clean (-111) face of ZrO2 in the monoclinic phase, surface Zr atom (bonded to 6 O, and to O of the adsorbate; 1.1 Å below the adsorbate-free surface's top heavy atom; one of 3 alike) beside reacted Ti(OiPr)4 (split into C9H21O3Ti (on O and Zr) and C3H7O (on Zr)), coverage = 0.56/nm2 / r2SCAN on r2SCAN+rVV10 geometries (remark: other products may be lower) / ground-state QTAIM charge of Zr 2.65 e / Bader atomic charge q(Zr) in the core-hole final state, hole charge counted 2.71 e / initial-state Zr 3d5/2 CLS range over like atoms (max − min) 0.28 eV
monoclinic HfO2, Sn–Zr complex (Sn_{Hf}–Zr_{Hf}), charge 0, atom: Zr with 7 O at 2.05 to 2.27 Å, part of the defect / DFT (r2SCAN) / Zr Bader charge q (ground state) 2.66 e
AlN(10-10) surface with every topmost Al capped by one NH2 and every topmost N by one H, Zr atom (in C9H17N2Zr; bonded to 2 N and 5 C, and to 2 N of the surface) of the adsorbed product of the step N-H* + ZrCp(NMe2)3 → N-Zr(C5H5)(NMe2)2* + HNMe2, coverage = 1.08/nm2 / r2SCAN on r2SCAN+rVV10 geometries (remark: the product may have lower forms) / ground-state QTAIM charge of Zr 2.33 e / Bader atomic charge q(Zr) in the core-hole final state, hole charge counted 2.21 e / adsorbate's uptake of Bader electrons in response to core ionisation (overstates the charge transfer) 0.34
Zr_W substitutional defect in amorphous W64B20N16, averaged over sites / DFT (r2SCAN) (remark: a learned potential made the glass) / QB(Zr) 1.57 e / Bader volume of Zr 12.0 Å^3 / on-site magnetic moment of Zr 0 μB / nearest-neighbour distance from Zr 2.16 Å